Simulation summary

crystal & space group & case & theory & remark & density of electronic states g(E) within roughly 0.4 eV on either side of the Fermi level [states/eV per atom] \\
\hline
L12 ScPt$_{3}$ & - & zirconium-on-scandium substitution, 1/8 substitution & r2SCAN & doubtful & 0.557 \\
zirconium carbosulfide MAX phase & - & selenium-on-sulfur substitution, 1/8 substitution & r2SCAN & - & 0.230 \\
rhombohedral SnSiGe$_{2}$ & R3m & - & PW91 & - & 0.056 \\
rhombohedral AlAuNi2Sb2 & R3m & Sn on the Sb site (4-fold site), on 1 of 8 sublattice sites & PBEsol & - & 0.410 \\